Tungsten at the cobalt position (W_Co) in B20 CoSi (P213, #198) was studied in GGA-PBEsol (remark: not checked against measurements), where its relaxation volume equals 10.6 Å³, its local moment on the solute equals 0.0 μB, its change in the total moment from the defect equals 0.0 μB, its slope of the formation energy with tensile biaxial strain in the (001) plane equals -194 meV/% and its slope of the formation energy with tensile strain under uniaxial stress along [100] equals -70 meV/%.